Computed values

| Compound | Space group | Case | Method | Remark | Result |
|---|---|---|---|---|---|
| α-Al₂O₃ | R3̄c, #167 | Zn_{Al}–F_{O} center, charge -1, spin 1/2, about C1 symmetry, nucleus: O with 4 Al at 1.86 to 1.98 Å, 3.17 Å from the atom with the most spin | r2SCAN on HSE06 geometries | this charge is never the stable one; in a test radical the isotropic part was over 25% off the all-electron value | isotropic ¹⁷O HFCC -98.7 MHz; ¹⁷O dipolar hyperfine coupling T (A∥ = a_iso + 2T) -5.93 MHz |
| monoclinic HfO₂ | P2₁/c, #14 | Ti_{Hf}–Sc_{Hf} center, charge 0, spin 1/2, about C1 symmetry, nucleus: O with 2 Hf at 2.04 to 2.05 Å and 1 Sc at 2.12 Å, 2.7 Å from the atom with the most spin | r2SCAN on HSE06 geometries | a lower, rearranged state exists; in a test radical the isotropic part was over 25% off the all-electron value | isotropic ¹⁷O HFCC -12.5 MHz; ¹⁷O dipolar hyperfine coupling T (A∥ = a_iso + 2T) -13.3 MHz |
| monoclinic ZrO₂ | P2₁/c, #14 | Ta_{Zr}–Sr_{Zr} center, charge -2, spin 1/2, about C1 symmetry, nucleus: O with 1 Ta at 2.04 Å and 2 Zr at 2.09 to 2.15 Å, 2.04 Å from the atom with the most spin | HSE06 | - | isotropic ¹⁷O HFCC 3.94 MHz; ¹⁷O dipolar hyperfine coupling T (A∥ = a_iso + 2T) -2.92 MHz; quadrupolar coupling constant χ of oxygen-17 -1.77 MHz; electric field gradient asymmetry parameter 0.78; Voronoi atomic spin population ρ 0.034 electrons; net s-electron spin within the atom's projector augmented-wave sphere -0.001 electrons |